DFT results

Formula; Symmetry; System; Method; Remark; Formation energy E_f [eV]
ruthenium iridium silicide (Ru₂IrSi₃); P4/mmm; neutral point defect V_Ru, vs. pure elements, 24 atoms/cell; DFT-PBEsol; -; 1.59
GaIn₃S₂Se₂; P3m1; neutral point defect V_In (site 5 of 6), vs. pure elements, 48 atoms/cell; DFT (LDA); doubtful: it includes the strain energy of another functional's geometry; 3.39
As₆In₈PSb; Pmm2; neutral point defect V_In (next to 2 As, 1 P and 1 Sb), vs. pure elements, 32 atoms/cell; PET-MAD-S 1.6+D3(BJ) (machine-learned potential); -; 2.77
Pt-Al-Sn compound Pt₅AlSn; P4/mmm; neutral point defect V_Pt (11-fold site), vs. pure elements, 28 atoms/cell; DFT-PBEsol; -; 1.37
Mg2Ta2Ir3; R-3m; neutral Ta-on-Mg antisite, 28-atom cell, from the pure elements; SevenNet-0 (machine-learned potential); -; 1.38
zirconium gallium carbide (Zr₃GaC₂); P6₃/mmc; neutral point defect Zrᵢ, vs. pure elements, 36 atoms/cell; DFT-r2SCAN; -; 0.74
Sr-Rh-In-Sn compound Sr₃RhIn₃Sn₂; P31m; neutral point defect V_Sn, vs. pure elements, 27 atoms/cell; DFT-PBEsol; -; 1.03
gold silver telluride (Au₂AgTe₄); C2/c; neutral point defect Auᵢ, vs. pure elements, 28 atoms/cell; DFT-PBEsol; -; 0.20
AlCu₄GaScTi; P4/mmm; neutral point defect Ga_Al, vs. pure elements, 32 atoms/cell; PET-OMat-S (machine-learned potential); -; 0.24
palladium copper germanide (Pd₆Cu₂Ge); P6̄2m; neutral point defect Oᵢ, vs. pure elements, 27 atoms/cell; vdW-DF2; doubtful: it includes the strain energy of another functional's geometry; 0.77
Ag-Cu compound Ag₇Cu₂; C2/m; neutral point defect V_Ag (site 2 of 4), supercell size: 36 atoms, chemical potential limit: Cu-rich; PET-MAD-S 1.6 (machine-learned potential); -; 0.90
Cs₂F₄O₂Te; C2/m; neutral point defect V_Cs, vs. pure elements, 36 atoms/cell; DFT-r2SCAN; -; 6.04
scandium cobalt hydride (ScCoH₃); Cmcm; neutral point defect V_Sc, vs. pure elements, 40 atoms/cell; DFT (LDA); doubtful: it includes the strain energy of another functional's geometry; 4.93
Y4CNO2; I4/mmm; neutral Y vacancy (next to 1 C, 1 N and 4 O), 32-atom cell, from the pure elements; DFT-PBEsol; -; 2.96
Y-Ga-Al compound Y₈GaAl₂; P1̄; neutral point defect V_Al, vs. pure elements, 33 atoms/cell; DFT-HSE06; doubtful: it includes the strain energy of another functional's geometry; 1.97
magnesium cadmium mercury telluride (MgCd₆HgTe₈); P1; neutral point defect V_Cd (site 2 of 6), vs. pure elements, 32 atoms/cell; DFT-PBEsol; -; 2.49
Mg-In-Sn compound Mg₉InSn₂; P4/mmm; neutral point defect Hᵢ, vs. pure elements, 24 atoms/cell; DFT-r2SCAN; -; 0.18
C₃Ge₈Sn₃; Cm; neutral point defect V_Sn (site 2 of 3), vs. pure elements, 42 atoms/cell; DFT-PBEsol; -; 0.95
Cu2MnSiS4; Pmn21; neutral Si-on-Cu antisite, 32-atom cell, from the pure elements; DFT (LDA); doubtful: it includes the strain energy of another functional's geometry; 2.27
strontium lanthanum tin oxide (Sr₂La₄Sn₃O₂); I4/mmm; neutral point defect Hᵢ, vs. pure elements, 33 atoms/cell; DFT-PBEsol; -; -0.01
PtS₃SeSn; Cm; neutral point defect S_Se, vs. pure elements, 36 atoms/cell; rVV10; -; -0.34
Mo₃ReS₄Se₄; Pmm2; neutral point defect V_Se (next to 3 Mo), vs. pure elements, 24 atoms/cell; r²SCAN+rVV10; -; 3.05
Pd-Sn compound Pd₅Sn; R32; neutral point defect V_Sn, supercell size: 24 atoms, chemical potential limit: Sn-rich; DFT-HSE06; doubtful: it includes the strain energy of another functional's geometry; 4.16
strontium scandium ruthenium oxide (Sr₂ScRuO₆); C2/m; neutral point defect Oᵢ, vs. pure elements, 30 atoms/cell; MACE-MPA-0 (machine-learned potential); not the ground state; 1.06
La-Ru-Al compound La₅Ru₃Al₂; I2₁3; neutral point defect V_Al, vs. pure elements, 40 atoms/cell; r²SCAN+D3(BJ); -; 1.84
Sc-Ru-Bi compound Sc₆RuBi₂; P6̄2m; neutral point defect Hᵢ, vs. pure elements, 27 atoms/cell; optB88-vdW; doubtful: it includes the strain energy of another functional's geometry; -0.79
Co-Pt-Ni compound Co₂PtNi; P4/mmm; neutral point defect Co_Pt, vs. pure elements, 32 atoms/cell; DFT-PBEsol; -; 0.40
radium cadmium phosphide (RaCd₂P₂); I4/mmm; neutral point defect V_Cd, vs. pure elements, 25 atoms/cell; MS-PBEl; -; 1.49
gallium aluminum arsenide (Ga₄Al₃As₇); P1; neutral point defect Asᵢ, vs. pure elements, 42 atoms/cell; PET-OMat-S (machine-learned potential); -; 3.09
CdO₅SiSn; C2/c; neutral point defect V_Si, vs. pure elements, 48 atoms/cell; rev-vdW-DF2; doubtful: it includes the strain energy of another functional's geometry; 12.56
mercury zinc sulfide (HgZn₂S₃); Pmm2; neutral point defect V_Zn (site 2 of 3), vs. pure elements, 48 atoms/cell; WC; -; 3.62
AlAsB₄N₄; I4̄m2; neutral point defect V_As, vs. pure elements, 50 atoms/cell; DFT-HSE06; doubtful: it includes the strain energy of another functional's geometry; -2.92